DFT results

Crystal & Symmetry & Case & Theory & Vacuum work function [eV] & observed \\
\hline
Zr$_{2}$CoNi(210) & #225 & - & r2SCAN & 3.67 & - \\
Fe2Rh5Ge & Pbam & (201) surface & r2SCAN & 4.75 & - \\
MnIr3 & P63/mmc & (10-12) surface & r2SCAN & 4.90 & - \\
NbOs(221) & #221 & - & r2SCAN & 4.00 & - \\
AuSn$_{5}$Se$_{4}$(001) & #139 & - & r²SCAN+rVV10 & 4.11 & - \\
TiNbIr$_{2}$(101) & #123 & - & r2SCAN & 4.30 & - \\
Fe$_{2}$Al(010) & #12 & - & r2SCAN & 4.73 & - \\
Hf$_{3}$AlN(130) & #63 & - & r2SCAN & 3.94 & - \\
Ca$_{2}$OsAl$_{3}$(11$\bar{2}$0) & #194 & - & r2SCAN & 3.56 & - \\
Sc$_{4}$SeS$_{3}$(201) & #65 & - & r²SCAN+rVV10 & 2.78 & - \\
inverse Heusler Fe$_{2}$CoGa(210) & - & - & r2SCAN & 4.33 & - \\
La$_{3}$Ga$_{4}$Ge$_{4}$(105) & #71 & - & r²SCAN+rVV10 & 3.88 & - \\
γ-TiAl(100) & - & - & r²SCAN+rVV10 & 4.44 & - \\
β-ZrSi & Cmcm & (001) surface & PBEsol & 3.63 & - \\
TiNb$_{4}$C$_{4}$(001) & #12 & - & r2SCAN & 3.37 & - \\
Ca$_{2}$RhZn$_{3}$(01$\bar{1}$2) & #166 & - & r2SCAN & 2.97 & - \\
ZrNb$_{2}$Al$_{4}$(112) & #139 & - & r2SCAN & 4.18 & - \\
ScPtGe(201) & #62 & - & r2SCAN & 3.85 & - \\
Sc$_{5}$Zr$_{5}$Ga$_{6}$(120) & #38 & - & r2SCAN & 3.48 & - \\
TaPt$_{3}$(001) & #11 & - & r2SCAN & 5.07 & - \\
LaSnBi & P4/nmm & (001) surface & r²SCAN+rVV10 & 3.81 & - \\
Mn$_{5}$Si(010) & #12 & - & r2SCAN & 4.31 & - \\
Y$_{2}$Ir$_{3}$Si$_{5}$(010) & #72 & - & LDA & 4.19 & - \\
Li3ZnGa6 & R-3m & (10-14) surface & r²SCAN+rVV10 & 4.20 & - \\
LaNiAg(170) & #63 & treated as non-magnetic & r2SCAN & 3.25 & - \\
CaPdSb(210) & #62 & - & r2SCAN & 4.04 & - \\
Zr5SiSb3 & P63/mcm & (0001) surface & r2SCAN & 3.36 & - \\
ZrTiIr(101) & #74 & - & r2SCAN & 2.98 & - \\
GaSb(103) & #129 & - & r²SCAN+rVV10 & 4.58 & GaSb (zincblende, F-43m): work function 4.76 eV \\
NbV(110) & #221 & - & r2SCAN & 4.52 & - \\
YAu$_{4}$Zn$_{6}$(11$\bar{2}$0) & #187 & - & r2SCAN & 4.32 & - \\
Ti$_{4}$CoN$_{2}$(11$\bar{2}$) & #12 & - & r²SCAN+rVV10 & 3.33 & - \\